A surface F atom (bonded to Hf, and to Al of the adsorbate; 0.1 Å above the adsorbate-free surface's top heavy atom) beside intact adsorbed AlEt3 on fluorinated m-HfO2(-111) at a coverage of 18.3 F atoms nm⁻² (coverage 0.76 × 10¹⁴ cm⁻²) was studied in r2SCAN on r2SCAN+rVV10 geometries (remark: the surface is metastable, as it has a lower form; partly dissociated, with a bond stretched by over 18%; a bond of the surface opens), where its net Bader charge of the fluorine atom in the ground state equals -0.82 e and its Bader atomic charge q(F) in the core-hole final state, hole charge counted equals -0.04 e.